First-principles data

the second transition state in the aqueous oxidation of the Si-Sb bond of Si(OH)3-SbH2 (a cluster model of antimony-doped silicon) by H2O2 (3 further explicit waters, etchant at 1 mol/L, multistep oxidation; at this point: Sb-O forms, Si-Sb breaks, O-O breaks and H transfer) was studied in ωB97M-V/SMD//B3LYP-D4, where its Si–Sb(leaving group) Wiberg bond index equals 0.61, its IAO charge on the central Si atom equals 1.63 e and its IAO charge q(Sb) of the leaving atom equals 0.05 e.